First-principles data

ZrMn$_6$GaGe$_5$ in P$\bar{6}$m2
functional: PBEsol+DMFT
calculated band gap: 0.0 eV

CdSiF$_6$ in R$\bar{3}$
functional: HSE06 hybrid DFT
calculated band gap: 7.4 eV

Y$_6$Ir$_4$AgAu in I4/mmm, in the unit cell of Y$_6$Cu$_4$AgAu
functional: DFT (PBEsol)
calculated band gap: 0.0 eV

TaTi$_2$Mo$_{13}$ in P4/mmm
functional: HSE06 hybrid DFT
calculated band gap: 0.0 eV

PS3F in Pc, +3.6% biaxial strain in the (100) plane, other dimensions held
functional: rev-vdW-DF2
calculated band gap: 2.0 eV

Ti$_2$Rh in I4/mmm, -1.5% uniaxial strain parallel to [001]
functional: HSE06 hybrid DFT
calculated band gap: 0.0 eV
experimental value: unstrained Ti2Rh (phase not stated): band gap = 0 eV (a metal, no gap)

Zr$_2$PdCu$_3$Al$_2$ in P3m1
functional: HSEsol
calculated band gap: 0.0 eV

Ti$_2$NbCrC$_3$ in Cm
functional: DFT (PBEsol)
calculated band gap: 0.0 eV